Simulation summary

crystal  space group  system  method  remark  result
surface reaction Ta(CH₃O)₅(NH₂)(ads) + H(ads) → Ta(CH₃O)₄(NH₂)(ads) + CH₃OH(ads) on N-terminated ε-TaN(101̄1)  -  -  harmonic transition-state theory on r2SCAN+rVV10//rev-vdW-DF2  the same calculation in rev-vdW-DF2 missed its lab check on barriers  log10 of the forward rate constant in s⁻¹ at 200 °C, per site at unit coverages -7.3; log10 of the forward rate constant in s⁻¹ at 300 °C, per site at unit coverages -3.4; log10 of the forward rate constant in s⁻¹ at 400 °C, per site at unit coverages -0.6
H interstitial in amorphous In-Ga-Zn-O (In:Ga:Zn = 1:3:6)  -  realization no. 3 of the 154-atom cell  HISS + transition-state theory with r2SCAN prefactors  a learned potential made the glass; the activation energy is too high, to judge by measurements  log10 of the defect diffusion coefficient in cm²/s at 300 °C, with the Fermi level at the CBM and trapping at charge -1 -12.9
C  Fd-3m  Be on C's site next to Sn on C's site, in its lowest form at each charge  r2SCAN  -  algebraically smallest eigenvalue of P_ij, the elastic dipole tensor, in the -1 charge state with E_F at the valence-band edge (positive if the crystal expands) 37.9 eV; middle principal elastic dipole moment at charge -1, Fermi level at VBM (sign convention: positive expands the crystal) 58.3 eV; maximum eigenvalue of the elastic dipole tensor P_ij for q = -1 and E_F = E_VBM (positive = expansive) 58.3 eV
BH₂ on Ru(101̄5) in the presence of preadsorbed acac (1.8 ligands/nm²)  -  1.69 nm² cell, acac: acetylacetonate  rev-vdW-DF2  -  minimum adsorbate–surface B–Ru distance 2.10 angstrom; minimum adsorbate–surface H–Ru distance 1.77 angstrom; longest B-H bond length in the adsorbate 1.35 angstrom
wurtzite gallium(III) nitride  P6₃mc  point defect W_Ga, charge +1, spin 1, about C3v symmetry, nucleus: N with 1 W at 1.98 Å and 3 Ga at 1.98 to 1.99 Å, 1.98 Å from the atom with the most spin, mean of 3 alike  HSE06  -  nitrogen-14 hyperfine interaction tensor eigenvalue closest to zero -1.27 MHz; nitrogen-14 hyperfine interaction tensor eigenvalue with the middle absolute value -2.75 MHz; largest-magnitude principal value of the ¹⁴N hyperfine tensor -4.24 MHz; core spin-polarisation contribution to the ¹⁴N Fermi contact term -0.32 MHz
a free-standing (110) film of 6 cation layers cut from rutile (P42/mnm) SnO2  -  2×1 cell, bare, doped with 2 Al for Sn and 1 O vacancy per 43 Å² cell, dopants in the second cation layer  r2SCAN+rVV10  not checked against measurements  average ECN of Al 4.9; mean Al–ligand bond length 1.887 angstrom; average Bader charge of Al 2.51 e; d_min(Al–Al) 3.25 angstrom; shortest Al–V_O distance 2.35 angstrom; mean change in the vectors of bonds distant from the dopant sites 0.01 angstrom
Q³ α-cristobalite SiO₂(101) surface (4.9 SiOH nm⁻²)  -  band of the Mo-O stretch of OH bonded to Mo (mixed with the motion of the slab's own bonds; one mode per cell) at the reacting site after the step O-MoCl4* + H2O → O-MoCl3(OH)* + HCl (earlier: MoCl5 binds at O-H and loses Cl as HCl), A_cell = 1.6 nm²  r2SCAN+rVV10  the product may have lower forms; less sure, as it couples to atoms that were held  relative contribution of the named vibration to the band 73 %
monoclinic HfO2  P21/c  Sr on Hf's site next to interstitial Li, net spin 1 μB at charge +2 and 0 μB at charge +1  HISS + one-dimensional multiphonon theory with HSE06 coupling  the carrier changes its orbital on the way; the host also self-traps holes; from an extrapolated curve; such values missed their lab check badly, and real capture can be far faster  σ_p(T = 300 K) for direct multiphonon capture of a hole at a defect of charge +1 7.4e-18 cm²